First-principles data

Th2Ge (I4/mcm), (101) surface, 6.9 Å film by DFT-r2SCAN => mean distance to the nearest neighbour 3.058 Å, distance between the film's outermost nuclei 5.194 Å, shortest distance between two atoms 2.989 Å
HfVGa intermetallic (P4/nmm) by DFT-PBEsol => formation energy -0.38 eV/atom